DFT results

With a collision-limit estimate on CCSD(T)//PBE0-D3(BJ), we obtain for the gas-phase reaction TaF2(OH)3 → TaF(OH)3 + F (remark: not checked against measurements) a maximum possible log10 k∞ at 200 °C, k∞ in s⁻¹ of -47.3, a maximum possible log10 k∞ at 300 °C, k∞ in s⁻¹ of -35.8 and a maximum possible log10 k∞ at 400 °C, k∞ in s⁻¹ of -27.7.
Calculations on the gas-phase reaction AsMe2(SH) → AsMe2 + SH with a collision-limit estimate on PBE0-D3(BJ) (remark: not checked against measurements) yield a maximum possible log10 k∞ at 200 °C, k∞ in s⁻¹ of -12.3, a maximum possible log10 k∞ at 300 °C, k∞ in s⁻¹ of -7.1 and a maximum possible log10 k∞ at 400 °C, k∞ in s⁻¹ of -3.5.
Calculations on the gas-phase reaction Se(vinyl)Cl → SeCl + vinyl with a collision-limit estimate on ωB97M(2)//PBE0-D3(BJ) (remark: not checked against measurements) yield a maximum possible log10 k∞ at 200 °C, k∞ in s⁻¹ of -15.4, a maximum possible log10 k∞ at 300 °C, k∞ in s⁻¹ of -9.5 and a maximum possible log10 k∞ at 400 °C, k∞ in s⁻¹ of -5.4.
With a collision-limit estimate on PBE0-D3(BJ), we obtain for the gas-phase reaction HfHCl3 → HfHCl2 + Cl (remark: not checked against measurements) a maximum possible log10 k∞ at 200 °C, k∞ in s⁻¹ of -39.8, a maximum possible log10 k∞ at 300 °C, k∞ in s⁻¹ of -29.8 and a maximum possible log10 k∞ at 400 °C, k∞ in s⁻¹ of -22.8.
Calculations on the gas-phase reaction WF2Cl4 → WF2Cl3 + Cl with a collision-limit estimate on CCSD(T)//PBE0-D3(BJ) (remark: not checked against measurements) yield a maximum possible log10 k∞ at 200 °C, k∞ in s⁻¹ of -7.0, a maximum possible log10 k∞ at 300 °C, k∞ in s⁻¹ of -2.7 and a maximum possible log10 k∞ at 400 °C, k∞ in s⁻¹ of 0.4.
With a collision-limit estimate on r2SCAN-D4//PBE0-D3(BJ), we obtain for the gas-phase reaction MoCl4(NMe2) → MoCl4 + NMe2 (remark: not checked against measurements) a maximum possible log10 k∞ at 200 °C, k∞ in s⁻¹ of -0.6, a maximum possible log10 k∞ at 300 °C, k∞ in s⁻¹ of 2.7 and a maximum possible log10 k∞ at 400 °C, k∞ in s⁻¹ of 5.0.
Calculations on the gas-phase reaction BMe(OMe)2 → BMe(OMe) + OMe with a collision-limit estimate on ωB97M-V//PBE0-D3(BJ) (remark: not checked against measurements) yield a maximum possible log10 k∞ at 200 °C, k∞ in s⁻¹ of -42.5, a maximum possible log10 k∞ at 300 °C, k∞ in s⁻¹ of -31.7 and a maximum possible log10 k∞ at 400 °C, k∞ in s⁻¹ of -24.1.
With a collision-limit estimate on PBE0-D3(BJ), we obtain for the gas-phase reaction [Cu(OiPr)]2 → 2 Cu(OiPr) (remark: not checked against measurements) a maximum possible log10 k∞ at 200 °C, k∞ in s⁻¹ of -4.9, a maximum possible log10 k∞ at 300 °C, k∞ in s⁻¹ of -0.7 and a maximum possible log10 k∞ at 400 °C, k∞ in s⁻¹ of 2.3.
With a collision-limit estimate on CCSD(T)//PBE0-D3(BJ), we obtain for the gas-phase reaction Ni(CO)3(N2) → Ni(CO)2(N2) + CO (remark: not checked against measurements) a maximum possible log10 k∞ at 200 °C, k∞ in s⁻¹ of 4.9, a maximum possible log10 k∞ at 300 °C, k∞ in s⁻¹ of 7.2 and a maximum possible log10 k∞ at 400 °C, k∞ in s⁻¹ of 8.7.
Calculations on the gas-phase reaction SnF4(SMe2) → SnF4 + Me2S with a collision-limit estimate on r2SCAN-D4//PBE0-D3(BJ) (remark: not checked against measurements) yield a maximum possible log10 k∞ at 200 °C, k∞ in s⁻¹ of 6.2, a maximum possible log10 k∞ at 300 °C, k∞ in s⁻¹ of 8.2 and a maximum possible log10 k∞ at 400 °C, k∞ in s⁻¹ of 9.6.
With a collision-limit estimate on ωB97M-V//PBE0-D3(BJ), we obtain for the gas-phase reaction BMe2Et → BMeEt + Me (remark: not checked against measurements) a maximum possible log10 k∞ at 200 °C, k∞ in s⁻¹ of -29.6, a maximum possible log10 k∞ at 300 °C, k∞ in s⁻¹ of -21.1 and a maximum possible log10 k∞ at 400 °C, k∞ in s⁻¹ of -15.1.
Calculations on the gas-phase reaction [Ca(OEt)2]2 → 2 Ca(OEt)2 with a collision-limit estimate on ωB97M(2)//PBE0-D3(BJ) (remark: not checked against measurements) yield a maximum possible log10 k∞ at 200 °C, k∞ in s⁻¹ of -5.8, a maximum possible log10 k∞ at 300 °C, k∞ in s⁻¹ of -1.1 and a maximum possible log10 k∞ at 400 °C, k∞ in s⁻¹ of 2.3.
Calculations on the gas-phase reaction GaMe2(acac) → GaMe(acac) + Me (acac: acetylacetonato) with a collision-limit estimate on ωB97M-V//PBE0-D3(BJ) (remark: not checked against measurements) yield a maximum possible log10 k∞ at 200 °C, k∞ in s⁻¹ of -18.0, a maximum possible log10 k∞ at 300 °C, k∞ in s⁻¹ of -11.6 and a maximum possible log10 k∞ at 400 °C, k∞ in s⁻¹ of -7.1.
With a collision-limit estimate on ωB97M(2)//PBE0-D3(BJ), we obtain for the gas-phase reaction Zr(OMe)3(SMe) → Zr(OMe)3 + SMe (remark: not checked against measurements) a maximum possible log10 k∞ at 200 °C, k∞ in s⁻¹ of -19.7, a maximum possible log10 k∞ at 300 °C, k∞ in s⁻¹ of -12.9 and a maximum possible log10 k∞ at 400 °C, k∞ in s⁻¹ of -8.0.
With a collision-limit estimate on PBE0-D3(BJ), we obtain for the gas-phase reaction MoCpEt(CO)3 → MoEt(CO)3 + Cp (remark: not checked against measurements) a maximum possible log10 k∞ at 200 °C, k∞ in s⁻¹ of -19.3, a maximum possible log10 k∞ at 300 °C, k∞ in s⁻¹ of -12.2 and a maximum possible log10 k∞ at 400 °C, k∞ in s⁻¹ of -7.3.
With a collision-limit estimate on r2SCAN-D4//PBE0-D3(BJ), we obtain for the gas-phase reaction Zr(OMe)4(PMe3) → Zr(OMe)4 + PMe3 (remark: not checked against measurements) a maximum possible log10 k∞ at 200 °C, k∞ in s⁻¹ of 12.3.
Calculations on the gas-phase reaction Se(OtBu)2 → Se(OtBu) + OtBu with a collision-limit estimate on r2SCAN-D4//PBE0-D3(BJ) (remark: not checked against measurements) yield a maximum possible log10 k∞ at 200 °C, k∞ in s⁻¹ of -4.9, a maximum possible log10 k∞ at 300 °C, k∞ in s⁻¹ of -0.5 and a maximum possible log10 k∞ at 400 °C, k∞ in s⁻¹ of 2.6.
Calculations on the gas-phase reaction BiMe2(SH) → BiMe2 + SH with a collision-limit estimate on PBE0-D3(BJ) (remark: not checked against measurements) yield a maximum possible log10 k∞ at 200 °C, k∞ in s⁻¹ of -10.2, a maximum possible log10 k∞ at 300 °C, k∞ in s⁻¹ of -5.5 and a maximum possible log10 k∞ at 400 °C, k∞ in s⁻¹ of -2.1.
With a collision-limit estimate on ωB97M-V//PBE0-D3(BJ), we obtain for the gas-phase reaction LaCl2(NiPr2) → LaCl2 + NiPr2 (remark: not checked against measurements) a maximum possible log10 k∞ at 200 °C, k∞ in s⁻¹ of -22.5, a maximum possible log10 k∞ at 300 °C, k∞ in s⁻¹ of -15.2 and a maximum possible log10 k∞ at 400 °C, k∞ in s⁻¹ of -10.0.
Calculations on the gas-phase reaction Zr(iBu)(NMe2)3 → Zr(NMe2)3 + iBu with a collision-limit estimate on ωB97M(2)//PBE0-D3(BJ) (remark: not checked against measurements) yield a maximum possible log10 k∞ at 200 °C, k∞ in s⁻¹ of -12.7, a maximum possible log10 k∞ at 300 °C, k∞ in s⁻¹ of -6.9 and a maximum possible log10 k∞ at 400 °C, k∞ in s⁻¹ of -2.9.
With a collision-limit estimate on ωB97M(2)//PBE0-D3(BJ), we obtain for the gas-phase reaction VOCl3 → VOCl2 + Cl (remark: not checked against measurements) a maximum possible log10 k∞ at 200 °C, k∞ in s⁻¹ of -20.9, a maximum possible log10 k∞ at 300 °C, k∞ in s⁻¹ of -14.2 and a maximum possible log10 k∞ at 400 °C, k∞ in s⁻¹ of -9.6.
Calculations on the gas-phase reaction SeHI → SeH + I with a collision-limit estimate on r2SCAN-D4//PBE0-D3(BJ) (remark: not checked against measurements; spin-orbit coupling is treated only roughly) yield a maximum possible log10 k∞ at 200 °C, k∞ in s⁻¹ of -3.5, a maximum possible log10 k∞ at 300 °C, k∞ in s⁻¹ of -0.3 and a maximum possible log10 k∞ at 400 °C, k∞ in s⁻¹ of 2.0.
Calculations on the gas-phase reaction Ru(thd)2 → Ru(thd) + thd (thd: 2,2,6,6-tetramethyl-3,5-heptanedionato) with a collision-limit estimate on PBE0-D3(BJ) (remark: not checked against measurements; a ground state's spin is unsure) yield a maximum possible log10 k∞ at 200 °C, k∞ in s⁻¹ of -28.4, a maximum possible log10 k∞ at 300 °C, k∞ in s⁻¹ of -19.6 and a maximum possible log10 k∞ at 400 °C, k∞ in s⁻¹ of -13.4.
With a collision-limit estimate on r2SCAN-D4//PBE0-D3(BJ), we obtain for the gas-phase reaction SiMeF3 → SiF3 + Me (remark: not checked against measurements) a maximum possible log10 k∞ at 200 °C, k∞ in s⁻¹ of -25.4, a maximum possible log10 k∞ at 300 °C, k∞ in s⁻¹ of -17.7 and a maximum possible log10 k∞ at 400 °C, k∞ in s⁻¹ of -12.4.
Calculations on the gas-phase reaction W(CF3)F5 → WF5 + CF3 with a collision-limit estimate on ωB97M(2)//PBE0-D3(BJ) (remark: not checked against measurements) yield a maximum possible log10 k∞ at 200 °C, k∞ in s⁻¹ of 1.1, a maximum possible log10 k∞ at 300 °C, k∞ in s⁻¹ of 4.4 and a maximum possible log10 k∞ at 400 °C, k∞ in s⁻¹ of 6.7.
With a collision-limit estimate on r2SCAN-D4//PBE0-D3(BJ), we obtain for the gas-phase reaction Ge(SH)4 → Ge(SH)3 + SH (remark: not checked against measurements) a maximum possible log10 k∞ at 200 °C, k∞ in s⁻¹ of -13.3, a maximum possible log10 k∞ at 300 °C, k∞ in s⁻¹ of -7.8 and a maximum possible log10 k∞ at 400 °C, k∞ in s⁻¹ of -4.0.
With a collision-limit estimate on CCSD(T)//PBE0-D3(BJ), we obtain for the gas-phase reaction AlHMe2 → AlHMe + Me (remark: not checked against measurements) a maximum possible log10 k∞ at 200 °C, k∞ in s⁻¹ of -19.9, a maximum possible log10 k∞ at 300 °C, k∞ in s⁻¹ of -13.3 and a maximum possible log10 k∞ at 400 °C, k∞ in s⁻¹ of -8.6.
Calculations on the gas-phase reaction As(CF3)3 → As(CF3)2 + CF3 with a collision-limit estimate on PBE0-D3(BJ) (remark: not checked against measurements) yield a maximum possible log10 k∞ at 200 °C, k∞ in s⁻¹ of -6.4, a maximum possible log10 k∞ at 300 °C, k∞ in s⁻¹ of -1.8 and a maximum possible log10 k∞ at 400 °C, k∞ in s⁻¹ of 1.5.
Calculations on the gas-phase reaction MoO3 → MoO2 + O with a collision-limit estimate on PBE0-D3(BJ) (remark: not checked against measurements) yield a maximum possible log10 k∞ at 200 °C, k∞ in s⁻¹ of -43.5, a maximum possible log10 k∞ at 300 °C, k∞ in s⁻¹ of -32.8 and a maximum possible log10 k∞ at 400 °C, k∞ in s⁻¹ of -25.3.
Calculations on the gas-phase reaction TaCl4(hfac) → TaCl4 + hfac (hfac: hexafluoroacetylacetonato) with a collision-limit estimate on r2SCAN-D4//PBE0-D3(BJ) (remark: not checked against measurements) yield a maximum possible log10 k∞ at 200 °C, k∞ in s⁻¹ of -23.1, a maximum possible log10 k∞ at 300 °C, k∞ in s⁻¹ of -15.3 and a maximum possible log10 k∞ at 400 °C, k∞ in s⁻¹ of -9.9.
With a collision-limit estimate on ωB97M(2)//PBE0-D3(BJ), we obtain for the gas-phase reaction MnCp(CO)2(py) → MnCp(CO)2 + pyridine (py: pyridine) (remark: not checked against measurements; far from the other functionals; a ground state's spin is unsure) a maximum possible log10 k∞ at 200 °C, k∞ in s⁻¹ of -3.7, a maximum possible log10 k∞ at 300 °C, k∞ in s⁻¹ of 0.5 and a maximum possible log10 k∞ at 400 °C, k∞ in s⁻¹ of 3.5.
Calculations on the gas-phase reaction Ti(NMe2)3(StBu) → Ti(NMe2)3 + StBu with a collision-limit estimate on CCSD(T)//PBE0-D3(BJ) (remark: not checked against measurements) yield a maximum possible log10 k∞ at 200 °C, k∞ in s⁻¹ of -18.8, a maximum possible log10 k∞ at 300 °C, k∞ in s⁻¹ of -12.0 and a maximum possible log10 k∞ at 400 °C, k∞ in s⁻¹ of -7.3.